evGW0 gives InF<sub>3</sub> (R-3c) a computed band gap of 9.07 eV. In experiments on it, the band gap is 8.2 eV.